{"formula": "amorphous In-Ga-Zn oxide (In:Ga:Zn = 1:4:1)", "case": "O atom (bonded to 2 Ga and 1 Zn at 1.82 to 1.94 Å), defect-free, quenched sample 7", "xc": "HSE06 on r2SCAN geometries", "remark": "such values missed their lab check; a learned potential made the glass", "C_Q(¹⁷O) [MHz]": 5.86}
{"formula": "alpha-quartz SiO₂", "case": "nearest-neighbor Sn_{Si}–Zr_{Si} pair, minimum-energy configuration at every charge state", "xc": "DD-r2SCAN", "remark": "the supercell may bias an open shell's anisotropy; not checked against measurements", "linear strain dependence of the formation energy under in-plane biaxial tension on (001), defect charge +1, Fermi level pinned at the valence band edge [meV/%]": -68, "rate of change of the formation energy with uniaxial-stress tensile strain along [100], q = +1, Fermi energy at the valence band edge, lowest value over orientations [meV/%]": -59, "max. dE_f/dε over orientations (uniaxial stress ∥ [100], tensile ε > 0, q = +1, E_F = E_VBM) [meV/%]": 23}
{"formula": "La₂Hf₂O₇ (amorphous)", "case": "reaction La-O + NH3 → La-NH2 + H-O of one molecule with one La-O bond, at one 2.43 Å bond picked for a low transition state, with the attacked La bonded to 5 O, and the leaving O to 1 Hf and 2 La at angles of 118° and 129° to the bond, at the transition state", "xc": "r2SCAN+rVV10", "remark": "a learned potential made the glass; other bonds change too; the attacked bond doesn't fully break", "imaginary frequency ν‡ with the rest of the glass network frozen [cm-1]": 609, "r(La_attacked–O_leaving) [angstrom]": 2.65, "internuclear distance r between the attacked lanthanum and the nitrogen of the attacking molecule [angstrom]": 2.78, "r(N_mol···H_transferred) [angstrom]": 1.32, "internuclear distance r from the migrating H to the leaving-group O [angstrom]": 1.17}
{"formula": "F-terminated Ge(110) with one F per top-layer Ge atom", "case": "etch step (*Ge)(*GeF)GeF2 + F(g) → (*Ge)GeF3 + *GeF• (F• breaking the Ge-Ge chain bond; once the site has reacted with 1 F2), surface unit cell of 1.36 nm²", "xc": "r2SCAN+rVV10", "change in zero-point energy from the separated reactants to the product [eV]": 0.06}